Calculated properties

At the r2SCAN molecular dynamics level, a recoiling B atom in BN (hexagonal BN structure, bonded to 3 N, 192-atom cell at 0 K, at r2SCAN+rVV10's lattice, kicked about 3° off [11-20], 33° from pointing at a bonded neighbour, on a line that passes 0.1 Å from the B atom 2.5 Å ahead) (remark: not checked against measurements; from the kinematics of one head-on collision with a free atom) shows a minimum xenon ion kinetic energy to reach the recoil threshold for any stable defect of 276 eV and a threshold electron energy for any lasting knock-on damage of 296 keV.
At the r2SCAN molecular dynamics level, a recoiling P atom in cubic InP (F-43m) (144-atom simulation box at 0 K, 4 bonded In neighbours, knock-on along [0.17 -1 0.01] at 48° to the direction towards one of them, In atom 4.6 Å forward along the recoil axis and 1.7 Å off it) (remark: not checked against measurements; from the kinematics of one head-on collision with a free atom) shows a minimum xenon ion kinetic energy to reach the recoil threshold for any stable defect of 24.3 eV and a threshold electron energy for any lasting knock-on damage of 180 keV.
According to r2SCAN molecular dynamics, a recoiling Ga atom in cubic GaSb (F-43m) (144-atom simulation box at 0 K, 4 bonded Sb neighbours, knock-on along [-1 -0.72 0.65] at 11° to the direction towards one of them, Sb atom 2.6 Å forward along the recoil axis and 0.5 Å off it) (remark: not checked against measurements; the pseudopotentials are a few % off in the closest collision; from the kinematics of one head-on collision with a free atom) has a minimum xenon ion kinetic energy to reach the recoil threshold for any stable defect of 16.6 eV and a threshold electron energy for any lasting knock-on damage of 354 keV.
According to r2SCAN molecular dynamics, a recoiling O atom in ZnGaInO4 (layered Ga/Zn-ordered phase, b < a < c, coordinated to 2 Ga + 2 Zn, 182 atoms, T = 0 K, direction [-0.03 -1 -0.16] at 44° to the closest bond, passing 0.7 Å from the Ga atom 3.9 Å along the path) (remark: this method missed its lab check in oxides; may be off, as a trajectory didn't conserve energy well; may depend on the k-points and the cell's size; from the kinematics of one head-on collision with a free atom) has a minimum xenon ion kinetic energy to reach the recoil threshold for any stable defect of 42.3 eV and a threshold electron energy for any lasting knock-on damage of 108 keV.